When ZrNi2Cu in I4/mmm, no. 139 is calculated with SevenNet-0 (machine-learned potential), the heat of formation is -0.32 eV per atom.
When TaTi3C2Ge2 in Pmm2 (+1.6% uniaxial strain along [001]) is calculated with LAK, the optical reflectivity at a wavelength of 589 nm is 46.23 %, the refractive index n (λ = 589 nm) is 3.484, the absorption index k at 589 nm is 2.410, the refractive index n (λ = 193 nm) is 1.596 and the absorption index k at 193 nm is 2.411.
We ran PBEsol+SOC on CrFe2Pd in Fm-3m, no. 225 (remark: not the ground state; doubtful) and found that its magnetization M is 0.77 Bohr magnetons per atom.
We ran DFT-PBEsol on Ce2N2Cl5 in Cmmm (at 1 GPa) (remark: doubtful) and found that its density of electronic states g(E) within roughly 0.2 eV on either side of the Fermi level is 1.022 states/eV per atom.
We ran mBEEF on Eu2Zn2SiGe in P-6m2, no. 187 and found that its spin polarization ratio near the Fermi energy is 93.43 % and its largest local magnetic moment (spin contribution) is 6.691 μB.
When ZrNbW in Imma, no. 74 is calculated with PET-OMAD-S (machine-learned potential), the mean atomic volume is 18.8 A^3/atom.
We ran DFT-PBEsol on Ir5Pt in P4/mmm, no. 123 and found that its density of electronic states g(E) within roughly 0.2 eV on either side of the Fermi level is 1.003 states/eV per atom.
We ran DFT (LDA) on P2S3 in P21/c, no. 14 (using the As2S3 cell parameters) and found that its directional harmonic mean hole mass ⟨1/mh*⟩⁻¹ is 1.531 m0.
We ran DFT-PBEsol on CrNi6Sn in P4/mmm, no. 123 (ε_[001] = +2%, uniaxial) and found that its mean strain normal to the load axis is -0.669 %.
We ran DFT-PBEsol on HfNi2Al5 in I4/mmm, no. 139 (biaxially strained by -4.5% in the (001) plane) and found that its density of electronic states g(E) within roughly 0.2 eV on either side of the Fermi level is 0.265 states/eV per atom, its strain energy Es is 50.98 meV/atom and its direction-averaged in-plane stress σip (positive for tension) is -13.60 GPa.
We ran DFT (r2SCAN) on V2Sn in I4/mmm, no. 139 and found that its lattice parameter a is 3.257 Å, its c is 8.882 Å, its theoretical density is 7.774 g/cm^3, its mean distance to the closest neighbouring atom is 2.644 Å, its min. Sn–1NN distance is 2.791 Å and its longest Sn bond length in the first coordination shell is 2.833 Å.
When HfZr2Ru4Ge2Si2 in Immm, no. 71 is calculated with HSEsol, the density of electronic states g(E) within roughly 0.4 eV on either side of the Fermi level is 0.399 states/eV per atom.